Computed values

HSE06 run on h-BN, C dopant on a B site adjacent to a Si dopant on a B site, q=0, site symmetry C1, expt. lattice finished: shortest C–N bond length at the defect = 1.321 angstrom